DFT results

bare C54-TiSi2(001) versus amorphous SiO2 with 4.1 OH per nm², initial uptake of tricarbonyl(trimethylenemethane)ruthenium after the inhibitor (dimethylamino)trimethylsilane (100 Pa; a layer with a one-molecule gap in each cell wherever it stays), precursor at 10 Pa | transition-state theory on r2SCAN+rVV10 (no better than guessing on published processes) (remark: this method missed its lab check on sticking probabilities; first steps on ideal surfaces, not a film's selectivity; one patch of a glass that a learned potential made; the limits are for a further step that takes 1 s or no time; the reference surface relaxed to a lower form; the slab has a lower form; this approach missed its lab check on selectivity; uptake on SiO2 is rough; uptake on TiSi2(001) is rough) | lower limit of log10 of the uptake rate on TiSi2(001) over that on SiO2 at 250 °C 15.7 | log10(r_TiSi2(001)/r_SiO2) upper bound (250 °C) 17.4
adsorbate-free Ru(0001), I atom (bonded to H, and to Ru of the surface) of intact adsorbed HI, θ = 0.99 nm⁻² | RPBE ΔSCF on r2SCAN+rVV10 geometries (remark: not checked against measurements; at best metastable, as a reacted form is lower) | I 3d5/2 binding energy shift relative to I bonded to H in gas-phase HI (work function of the adsorbate-free surface added) -2.02 eV
initially bare ZrO2(-111) (monoclinic phase), 3.0 O/nm² exchanged, 2 Cl in for every O out, reaction O(surface) + 2 HCl(g) → 2 Cl(surface) + H2O(g), simulation cell with a 1.33 nm² cross-section parallel to the surface | HSE06//r2SCAN+rVV10 (remark: not checked against measurements) | mean ΔE_rxn from zero up to this coverage -1.50 eV | average reaction energy from 1.5 per nm² to this coverage -1.04 eV
noncrystalline SiO2 with a surface Si-CH3 concentration of 4.1 per nm², (cyclopentadienyl)tris(dimethylamido)hafnium adsorbed, cell footprint 1.45 nm² | r2SCAN+rVV10 (remark: one patch of a glass that a learned potential made; the slab may have a lower form) | Δμ per cell on adsorption (positive for positive end outward) -0.08 e Å | ΔZPE for adsorption 0.03 eV | molar entropy of adsorption (harmonic) at 250 °C and 1 bar -207 J/(mol K)
cubic Mo (Im-3m, cubic), isolated 0.73 nm thick (111) slab, 8 atomic layers thick, top surface covered by an ordered nitrogen overlayer at 5.8 atoms nm⁻², T = 300 K, current ∥ [10-1] | PBEsol on rescaled r2SCAN geometries (remark: not checked against measurements) | ballistic conductance per unit width at E − EF = -0.2 eV 5.25 G₀/nm | ballistic conductance per unit width at E − EF = -0.1 eV 5.36 G₀/nm | ballistic conductance per unit width at E − EF = +0.1 eV 3.56 G₀/nm | ballistic conductance per unit width at E − EF = +0.2 eV 5.58 G₀/nm
amorphous InGaZnO4 quenched at 3 K/ps, O atom (neighbours Ga at 1.79 Å (which has 3 O), In at 2.14 Å (5 O), In at 2.25 Å (6 O); 1.99 Å from the defect) at an O vacancy (charge +2; the missing O was bonded to 1 In and 2 Ga; nearest metals Ga at 2.2 Å, In at 2.5 Å, Ga at 2.7 Å, Ga at 3.2 Å and In at 3.7 Å) | r2SCAN with a full core hole (remark: such values missed their lab check; a learned potential made the glass; includes a lasting rearrangement of the glass) | O K-edge absorption onset shift relative to the same atom without the defect -0.09 eV | shift of the intensity-weighted mean energy of the O K-edge absorption vs. the same atom with the defect absent -0.52 eV
beta-Si3N4 (P63/m), Ta on Si's site, net spin 0 μB at charge -1 and 1 μB at charge -2 | HISS (remark: the spin is unsure; such barriers missed their lab check, and real ones can be far lower) | classical e⁻ capture barrier (CCD curve crossing, q_initial = -1) 0.01 eV | Marcus barrier height for electron trapping at the defect with charge -1 0.01 eV
the reaction TiBr4* + H* → TiBr3* + HBr* on Si-terminated C49-TiSi2(021) (axes a < c < b) | harmonic transition-state theory on rev-vdW-DF2 (remark: this method missed its lab check on barriers; the surface itself rearranges; probably too high; only an estimate, as no saddle converged) | log10 kb (s⁻¹ per site, unit coverages) at 300 °C 10.1